Computed values

## TiN(001)/monoclinic HfO2(010)/TiN(001) capacitor with excess oxygen (3.7 atoms/nm²), F on O's site (2.0 Å into the monoclinic HfO2(010) from the electrode's outer plane; nearest its centre are F at 0.0 Å, Hf at 2.2 Å and Ti at 2.2 Å) in a stack
PBEsol on r²SCAN geometries results
remark: atoms' shifts narrowly missed their lab check; one small model of the interface
defect-induced initial-state Hf 4f CLS of a single atom at 2.2 Å from the centre of the defect: 0.22 eV
defect-induced initial-state Ti 2p CLS of a single atom at 2.2 Å from the centre of the defect: -0.40 eV
defect-induced initial-state Hf 4f CLS of a single atom at 2.3 Å from the centre of the defect: 0.17 eV
defect-induced initial-state O 1s CLS of a single atom at 2.6 Å from the centre of the defect: 0.11 eV
defect-induced initial-state O 1s CLS of a single atom at 2.7 Å from the centre of the defect: 0.03 eV
mean defect-induced chemical shift of the oxygen 1s binding energy (initial state, 2 atoms, lower-valued of 2 environments at 2.8 Å from the defect centre): 0.07 eV

## amorphous SiO2 capped with amorphous HfO2, O vacancy with added F (charge -1; 1.6 Å into the amorphous HfO2 from the interface; nearest its centre are F at 0.0 Å, Hf at 2.1 Å and Hf at 2.2 Å) in a stack
PBEsol on HSE06 geometries results
remark: atoms' shifts narrowly missed their lab check; one small model of the interface; includes a wider rearrangement of the stack; atoms move off their sites
defect-induced initial-state Hf 4f CLS of a single atom at 2.1 Å from the centre of the defect: 0.07 eV
defect-induced initial-state Hf 4f CLS of a single atom at 2.2 Å from the centre of the defect: -0.20 eV
defect-induced initial-state O 1s CLS of a single atom at 2.4 Å from the centre of the defect: -0.40 eV
change in O 1s binding energy on introducing the defect (initial-state model, single atom, lower in value of 2 kinds of site 2.5 Å from the defect centre): -1.28 eV
initial-state contribution to the defect-induced O 1s binding-energy shift ΔE_B of an individual atom 2.5 Å from the defect center (algebraically higher of 2 distinct shifts at that distance): -0.37 eV
defect-induced initial-state O 1s CLS of a single atom at 2.6 Å from the centre of the defect: -0.53 eV

## amorphous InGaZn4O7 capped with amorphous HfO2, O vacancy with 2 N in place of 2 O beside it (charge +2; 0.8 Å into the amorphous InGaZn4O7 from the interface; nearest its centre are N at 0.4 Å, N at 1.1 Å and Hf at 2.0 Å) in a stack
PBEsol on HSE06 geometries results
remark: atoms' shifts narrowly missed their lab check; one small model of the interface; includes a wider rearrangement of the stack; atoms move off their sites
defect-induced initial-state Hf 4f CLS of a single atom at 2.0 Å from the centre of the defect: -0.04 eV
defect-induced initial-state Zn 2p CLS of a single atom at 2.1 Å from the centre of the defect: 0.31 eV
defect-induced initial-state Ga 2p CLS of a single atom at 2.1 Å from the centre of the defect: 0.37 eV
defect-induced initial-state Zn 2p CLS of a single atom at 2.5 Å from the centre of the defect: 0.24 eV
defect-induced initial-state Zn 2p CLS of a single atom at 2.7 Å from the centre of the defect: 0.48 eV
change in O 1s binding energy on introducing the defect (initial-state model, single atom, lower in value of 2 kinds of site 2.9 Å from the defect centre): -0.05 eV